Q: What does PET-OMAD-S (machine-learned potential) give for N3Nb4Ti2 (Cm, No. 8)?
A: The isotropic shear modulus μ (Hill approximation) is 104.6 GPa, the VRH-averaged elastic modulus E is 270.3 GPa, the polycrystalline Poisson's ratio ν (Hill average) is 0.293, the longitudinal wave velocity of the polycrystalline aggregate is 6.966 km s⁻¹, the shear sound speed (polycrystalline) is 3.772 km s⁻¹ and the Debye characteristic temperature from elastic data is 535.9 K.

Q: What does DFT-HSE06 give for Be4GaIr (F-43m, No. 216)?
A: The calculated bandgap is 0.73 eV.

Q: What does SevenNet-l3i5+D3(BJ) (machine-learned potential) give for InNaO4Si (I-4, No. 82)?
A: The isotropic shear modulus μ (Hill approximation) is 18.40 GPa, the VRH-averaged elastic modulus E is 48.92 GPa, the elastic stiffness coefficient c11 is 67.13 GPa, the elastic stiffness coefficient c12 is 36.23 GPa, the elastic stiffness coefficient c13 is 40.69 GPa and the elastic stiffness coefficient c33 is 60.93 GPa.

Task: estimate the DFT-PBEsol result for magnesium selenide (P4_2/mnm, No. 136) (remark: without LO-TO splitting).
Answer: maximum zone-center phonon frequency (no LO-TO splitting) 309 cm-1

Q: What does MS-PBEl give for Hf3In (Pm-3n, No. 223)?
A: The N(E) within ~0.2 eV of EF is 0.828 states/eV per atom.

Task: estimate the vdW-DF2 result for AsSc4Se3 (Cmmm, No. 65) ((001)-plane biaxial strain: +3%).
Answer: atomic volume 23.1 A^3/atom

Task: estimate the SevenNet-l3i5 (machine-learned potential) result for CuOSeY (P4/nmm, No. 129).
Answer: formation energy per atom -1.96 eV atom⁻¹

Q: What does Stillinger-Weber (force field) give for Hg3STe2 (Imm2, No. 44)?
A: The B0 is 48 GPa.

Task: estimate the DFT-PBEsol result for manganese niobate (C2/m, No. 12) (remark: without LO-TO splitting).
Answer: maximum zone-center phonon frequency (no LO-TO splitting) 808 cm-1

Task: estimate the DFT-r2SCAN result for AuO6ScSr2 (Fm-3m, No. 225).
Answer: atomic volume 12.9 A^3/atom

Task: estimate the DD-RSH-CAM result for N2O3Sc4 (C2/m, No. 12).
Answer: calculated bandgap 3.85 eV

Q: What does DFT-r2SCAN give for O8Si3Sn (P3, No. 143)?
A: The formation energy per atom is -2.59 eV atom⁻¹.